Computed values

Compound  Symmetry  System  Method  Result
La3Al  Pm-3m  (221) surface  r2SCAN+rVV10  work function 2.85 eV
Si: the Si(001) surface with 1 F added and 3 Si removed, structure 32f0e3  -  -  Ours   (PBEsol)  energy from the start -0.58 eV